* K2ZrTiO5 (Cmc2_1): DFT (r2SCAN) electron m* (∥ b) 4.2 m0, electron mass parallel to the a-axis 5.4 m0
* NbMn4In (F-43m): DFT (r2SCAN) bare conduction-electron plasma energy Ep 2.26 eV, lowest volume plasmon energy Ep 16.17 eV, plasmonic quality factor −ε1/ε2 at 633 nm 0.18, total solar absorptance of an opaque surface 38 %, visible light transmittance of a 10 nm film 18 %, interband ε2 averaged over 800–2500 nm 50
* Ti4FeCo (P4/mmm): DFT (r2SCAN) Fe magnetic moment 1.17 Bohr magnetons, Co magnetic moment 1.26 Bohr magnetons
* Pd6Zn5Al (Immm): DFT (r2SCAN) plasma frequency 6.98 eV, root-mean-square Fermi velocity 10.5 ×10⁵ m/s, ρ·λ 11.3 ×10⁻¹⁶ Ω m², ωp,min 5.80 eV, ωp,max 8.69 eV, ρ0λ along the best axis 7.62 ×10⁻¹⁶ Ω m²
* C12H12N6O4 (P-1): hybrid DFT (HSE06) computed minimum direct band gap 4.01 eV, computed band gap including spin-orbit coupling 4.01 eV
* Ca2Rh3CuGe4 (P-4m2): DFT (r2SCAN) (remark: metallic, and in good metals electrons carry most of the heat) bulk-to-shear modulus ratio 4.67, longitudinal speed of sound 4.62 km/s, vt 1.89 km/s, average sound speed v_avg 2.14 km/s, θ_Debye 243 K, minimum lattice thermal conductivity κ_min 0.68 W m⁻¹ K⁻¹
* Eu2(AsO4)(CO3) (P-1): DFT (r2SCAN) Eu 5d electron count per atom (filled states) 0.9, occupied Eu 5d band center relative to the Fermi level -5.42 eV, Eu 4f electron count per atom (filled states) 6.5, occupied Eu 4f band center relative to the Fermi level -0.71 eV, C 2p electron count per atom (filled states) 1.4, occupied C 2p band center relative to the Fermi level -7.65 eV
* Ba2Pt3CuZn4 (P-4m2): DFT (r2SCAN) ρ_calc 9.54 g/cm^3
* Na2CuGaF7 (C2/c): DFT (r2SCAN) computed band gap 1.21 eV
* MgAlTiS4 (Imma): hybrid DFT (HSE06) computed band gap 1.70 eV
* TiCoNiRh (Pmmm): DFT (r2SCAN) shortest Co–Rh distance 2.59 Å, shortest Ti–Ni distance 2.59 Å
* Sr2IrSi (R3m): r²SCAN+rVV10 R(450 nm) 42 %, R(550 nm) 52 %, R(633 nm) 42 %, R(650 nm) 45 %